Calculations on Pt3Bi2Te2 (C2/m) with DFT-r2SCAN yield a R(450 nm) of 57 %, a R(550 nm) of 60 %, a R(633 nm) of 63 % and a R(650 nm) of 64 %.

With DFT-r2SCAN, we obtain for tetragonal Ni$_{5}$Zn$_{4}$In (P4/mmm) a R(450 nm) of 32 %, a R(550 nm) of 51 %, a R(633 nm) of 57 % and a R(650 nm) of 58 %.

With r2SCAN+rVV10, we obtain for monoclinic AuGeSb (C2) a R(450 nm) of 60 %, a R(550 nm) of 57 %, a R(633 nm) of 58 % and a R(650 nm) of 58 %.

With DFT-r2SCAN, we obtain for Ti4NbIr3 (Pmmm) a R(450 nm) of 52 %, a R(550 nm) of 60 %, a R(633 nm) of 63 % and a R(650 nm) of 64 %.

With DFT-r2SCAN, we obtain for tetragonal Ba$_{3}$Ir$_{2}$O$_{7}$ (I4/mmm) a R(450 nm) of 22 %, a R(550 nm) of 19 %, a R(633 nm) of 13 % and a R(650 nm) of 13 %.

With DFT-r2SCAN, we obtain for cubic Y$_{3}$InB (Pm$\bar{3}$m) a R(450 nm) of 55 %, a R(550 nm) of 34 %, a R(633 nm) of 37 % and a R(650 nm) of 38 %.

Calculations on tetragonal TiAgAu (P4/nmm) with DFT-r2SCAN yield a R(450 nm) of 55 %, a R(550 nm) of 59 %, a R(633 nm) of 65 % and a R(650 nm) of 66 %.

With DFT-r2SCAN, we obtain for tetragonal YIr$_{2}$Ga$_{2}$ (I4/mmm) a R(450 nm) of 46 %, a R(550 nm) of 52 %, a R(633 nm) of 52 % and a R(650 nm) of 52 %.

Calculations on monoclinic TiSnS$_{4}$ (P2/m) with r2SCAN+rVV10 yield a R(450 nm) of 27 %, a R(550 nm) of 36 %, a R(633 nm) of 35 % and a R(650 nm) of 34 %.

Calculations on rhombohedral Ba$_{7}$Ru$_{4}$O$_{15}$Cl$_{2}$ (R$\bar{3}$m) with DFT-r2SCAN yield a R(450 nm) of 16 %, a R(550 nm) of 14 %, a R(633 nm) of 11 % and a R(650 nm) of 11 %.

Calculations on tetragonal Fe$_{5}$Co (P4/mmm) with DFT-r2SCAN yield a R(450 nm) of 49 %, a R(550 nm) of 52 %, a R(633 nm) of 55 % and a R(650 nm) of 55 %.

With DFT-r2SCAN, we obtain for MgWRh6 (P4/mmm) a R(450 nm) of 70 %, a R(550 nm) of 67 %, a R(633 nm) of 70 % and a R(650 nm) of 69 %.

With DFT-r2SCAN, we obtain for tetragonal LaRu$_{2}$Sn$_{2}$ (I4/mmm) a R(450 nm) of 44 %, a R(550 nm) of 44 %, a R(633 nm) of 45 % and a R(650 nm) of 46 %.

Calculations on tetragonal Zr$_{6}$MoAg (I4/mmm) with DFT-r2SCAN yield a R(450 nm) of 57 %, a R(550 nm) of 60 %, a R(633 nm) of 59 % and a R(650 nm) of 60 %.

Calculations on tetragonal TiNi$_{15}$Si$_{4}$ (P4/mmm) with DFT-r2SCAN yield a R(450 nm) of 60 %, a R(550 nm) of 65 %, a R(633 nm) of 68 % and a R(650 nm) of 68 %.

With DFT-r2SCAN, we obtain for orthorhombic Sr$_{2}$MgCu (Amm2) a R(450 nm) of 59 %, a R(550 nm) of 70 %, a R(633 nm) of 71 % and a R(650 nm) of 73 %.